RPBE-D3//r2SCAN+rVV10 gives CH3 adsorbed on Si(100)-(2×1), with one Cl on each dimer atom (coverage 0.85 per nm², intact) (remark: not checked against measurements; a bond of the surface opens) an electronic adsorption energy ΔE_ads, exothermic negative of -0.72 eV. r2SCAN+rVV10//rev-vdW-DF2 gives AlH(CH3)2 adsorbed on IrAl(110) exposing both Al and Ir atoms (remark: the same calculation in rev-vdW-DF2 missed its lab check; a bond is so stretched that an adsorbate may be little more than its pieces) an adsorbate binding energy (negative = attractive) of -3.22 eV and a ΔE_f (vs. Al(s), CH4(g), H2(g)) of -1.27 eV. RPBE//rev-vdW-DF2 predicts that CH3CH(CH3)OH adsorbed on ethylbenzene-precovered Ru(0001) (1.3 PhEt/nm²) (1.59 nm² cell, PhEt: ethylbenzene) (remark: the same calculation in rev-vdW-DF2 missed its lab check on clean surfaces) has an adsorbate binding energy (negative = attractive) of 0.18 eV. rev-vdW-DF2 gives atomic Cl adsorbed on TiN(111), with a full layer of O in the places of the next N, and H on one O in three (coverage 1.08 per nm²) (remark: not checked against measurements; an idealized termination; a bond of the surface opens) an electronic adsorption energy ΔE_ads, exothermic negative of -2.69 eV and an adsorption energy with respect to 1/2 Cl2(g) of -1.27 eV. rev-vdW-DF2//r2SCAN+rVV10 gives SF6 adsorbed on the amorphous SiO2 surface carrying 4.1 OH per square nanometre (coverage 0.69 per nm², intact) (remark: the same calculation in r2SCAN+rVV10 missed its lab check; one small patch, and a learned potential made the glass; the surface is metastable, as it has a lower form) an electronic adsorption energy ΔE_ads, exothermic negative of -0.32 eV. r2SCAN+rVV10 gives HfCp2Me2 adsorbed on amorphous Al2O3 with 7.2 OH per nm² (coverage 0.90 per nm², intact) (remark: not checked against measurements; one small patch, and a learned potential made the glass; the surface is metastable, as it has a lower form) an electronic adsorption energy ΔE_ads, exothermic negative of -1.02 eV. HSE06-D3//r2SCAN+rVV10 gives MgCp2 adsorbed on fluorinated monoclinic HfO2(-111), with 18.3 F per nm² (coverage 0.76 per nm², intact) (remark: not checked against measurements; partly dissociated, with a bond stretched by over 18%; the surface is metastable, as it has a lower form; a bond of the surface opens) an electronic adsorption energy ΔE_ads, exothermic negative of -1.23 eV. r2SCAN+rVV10 gives CH4(ads) on bare β-phase Ga2O3(010) (coverage 0.73 per nm², intact) (remark: the surface is metastable, as it has a lower form) an electronic adsorption energy ΔE_ads, exothermic negative of -0.38 eV.